1. K2VCl4F2 [C2/m]: r2SCAN+U ΔE_f -2.22 eV atom⁻¹
2. YAg6Al4 [P-6m2]: r²SCAN CIE L* 82, colour parameter a* -1, CIE b* 5, metric chroma C*_ab 5
3. BaAg₂PuCl₈ [P1̄]: r2SCAN+rVV10 minimum Ag–Cl interatomic distance 2.49 Å, minimum Pu–Cl interatomic distance 2.59 Å, minimum Ba–Cl interatomic distance 3.06 Å
4. HfCrAl₆ [P4/mmm]: r²SCAN Im ε_inter at ħω = 3 eV 20, Im ε_inter at ħω = 5 eV 12
5. Cu₄O(PO₄)₂ [Pnma]: r2SCAN+U 3d-projected electron count per Cu site in the occupied bands 9.2, occupied Cu 3d band centre relative to the VBM -3.30 eV, 3p-projected electron count per P site in the occupied bands 1.0, occupied P 3p band centre relative to the VBM -5.63 eV, 2p-projected electron count per O site in the occupied bands 5.1, occupied O 2p band centre relative to the VBM -3.39 eV
6. Fe₂(NH₃)₁₀OCl₄·8NH₃ [P1̄]: r2SCAN+U+rVV10 3d-projected electron count per Fe site in the occupied bands 5.7, occupied Fe 3d band centre relative to the VBM -5.08 eV, 2p-projected electron count per O site in the occupied bands 5.1, occupied O 2p band centre relative to the VBM -1.62 eV, 2p-projected electron count per N site in the occupied bands 4.4, occupied N 2p band centre relative to the VBM -4.61 eV
7. KAgFeBr₅ [C2/c]: r2SCAN+U+rVV10 shifted to the HSE06 gap calculated offset of the absorption onset above the band gap 0.01 eV, absorption threshold for vertical transitions at α = 10 μm⁻¹ 1.77 eV, absorption coefficient at 589 nm from direct transitions 7.6 per μm, limiting efficiency of a 0.5-micrometre-thick solar cell based on the direct absorption spectrum 28.4 %
8. MnNpO₄(OH)₂ [P1̄]: r2SCAN+U Bader partial charge averaged over Mn sites 1.91 e, Bader partial charge averaged over Np sites 3.01 e, Bader partial charge averaged over O sites -1.02 e, Bader partial charge averaged over H sites 0.61 e
9. H₃PO₄ [P2₁/c]: r2SCAN+rVV10 avg. Bader vol. (H) 1.4 Å3, avg. Bader vol. (P) 2.8 Å3, avg. Bader vol. (O) 17.1 Å3
10. Sc2FeRu4RhB2 [P4/mbm]: r²SCAN minimum Ru–B interatomic distance 2.17 Å, minimum Rh–B interatomic distance 2.25 Å, minimum Sc–B interatomic distance 2.57 Å, minimum Fe–Ru interatomic distance 2.58 Å
11. Ru₂AlB₂ [I4/mmm]: r²SCAN ρ × λ (worst axis) 764 ×10⁻¹⁶ Ω m²
12. Ba₄SbTeI₂ [P2/m]: r2SCAN+rVV10 volume per atom 43.5 Å^3/atom
13. Na₂Yb₂B₂TeO₁₀ [P2₁/c]: r²SCAN modulus of rigidity 50.5 GPa, Young's modulus 132 GPa, ν 0.30, ρ_calc 5.83 g/cm^3, bulk modulus under hydrostatic loading 110 GPa, A_U 0.51
14. La₂Pd₄AsP₃ [P4̄m2]: r²SCAN volume per atom 18.4 Å^3/atom
15. Zr3RuS6 [R-3]: r²SCAN 4d-projected electron count per Zr site in the occupied bands 2.8, 4d-projected electron count per Ru site in the occupied bands 7.1, centre of gravity of the occupied Ru 4d states with respect to the Fermi energy -2.64 eV, 3p-projected electron count per S site in the occupied bands 4.5, centre of gravity of the occupied S 3p states with respect to the Fermi energy -4.29 eV
16. orthorhombic perovskite YScO₃: r²SCAN conduction-band density-of-states effective mass 4.2 m_e, N_c at 300 K 2.2e+20 cm^-3, energy separation to the next conduction band 0.00 eV, hole effective mass 1.4 m_e, hole density-of-states effective mass 1.9 m_e, N_v at 300 K 6.7e+19 cm^-3